According to r2SCAN, neutral antisite cobalt on the germanium sublattice (Co_Ge) in TiMnCoGe in F-43m (cell size N_atoms = 32) (remark: doubtful) has a total spin magnetic moment of the cell of 5 μB and a maximum local spin moment of 2.144 μB. According to PBEsol, Te substituting for Nb in tetragonal YNbO4 in I41/a (10% Te) has a total spin magnetic moment of the cell of 1 μB and a maximum local spin moment of 0.158 μB. According to r2SCAN+rVV10, a neutral vacant calcium site (Va_Ca) in calcium molybdate in I41/amd (cell size N_atoms = 48) has a total spin magnetic moment of the cell of 2 μB and a maximum local spin moment of 0.303 μB. According to r2SCAN, a neutral vacant aluminum site (Va_Al) (site 3 of 4) in GaAl4N5 in Cm (cell size N_atoms = 50) has a total spin magnetic moment of the cell of 3 μB and a maximum local spin moment of 0.563 μB. At the SCAN+rVV10 level, an aluminum dopant on a germanium site (Al_Ge) in Zr2TiGeO8 in I-4 (site fraction 1/4) shows a total spin magnetic moment of the cell of 0.999 μB and a maximum local spin moment of 0.090 μB. At the LC-ωPBE level, Mg substituting for Al (site 1 of 2) in In2Al3N5 in C2 (1 in 9) shows a total spin magnetic moment of the cell of 1 μB and a maximum local spin moment of 0.377 μB. At the r2SCAN level, Zn substituting for In in Fr2LiInCl6 in Fm-3m (1 in 4) shows a total spin magnetic moment of the cell of 1 μB and a maximum local spin moment of 0.117 μB. According to r2SCAN+rVV10, Pb substituting for Al in BaAl2O4 in P6322 (8.33% Pb) has a total spin magnetic moment of the cell of 1 μB and a maximum local spin moment of 0.191 μB. At the LDA level, neutral antisite selenium on the indium sublattice (Se_In) (next to 4 Se) in CuIn5S4Se4 in P-42m (cell size N_atoms = 28) (remark: doubtful) shows a total spin magnetic moment of the cell of 0.325 μB and a maximum local spin moment of 0.090 μB. According to GAM, a silver dopant on an iron site (Ag_Fe) in K2FeGeTe4 in I-42m (site fraction 1/4) has a total spin magnetic moment of the cell of 13 μB and a maximum local spin moment of 3.423 μB. At the HSE06 level, a gold dopant on a zinc site (Au_Zn) in ZnNiGaO4 in Imma (site fraction 1/4) shows a total spin magnetic moment of the cell of 3 μB and a maximum local spin moment of 1.322 μB. At the PBEsol level, neutral interstitial bismuth (Bi_i) in double perovskite cesium sodium bismuth chloride (cell size N_atoms = 30) (remark: doubtful) shows a total spin magnetic moment of the cell of 0.333 μB and a maximum local spin moment of 0.084 μB.